α-quartz SiO2 [P3221], vacancy of Si next to interstitial Li | HSE06 hybrid DFT (remark: the atom fills the vacancy; v_Si–Li_i(-3) may not be converged; v_Si(-4) may not be converged) | binding energy (positive if they attract) (v_Si(-4) + Li_i(+1) → v_Si–Li_i(-3)): 5.79 eV
β-N4Si3, O–Hf complex (O(i)–Hf(Si)) | HSE06 hybrid DFT (remark: the host may rearrange around O_i(-2)) | binding energy (positive if they attract) (Fermi level at mid-gap): 1.29 eV
rutile GeO2, Si–F complex (Si(Ge)–F(O)) | r2SCAN meta-GGA | binding energy (positive if they attract) (F_O(+1) + Si_Ge(0) → F_O–Si_Ge(+1)): 0.11 eV
zinc-blende InP [F-43m], Mg on In's site next to Si on In's site | r2SCAN meta-GGA | binding energy (positive if they attract) (Mg_In(-1) + Si_In(+1) → Mg_In–Si_In(0)): 0.31 eV